| compound | space group | case | method | V/N [Å³/atom] |
|---|---|---|---|---|
| AsIn₂P | No. 122 | +1.5% uniaxial strain along [001] | PBEsol | 26.8 |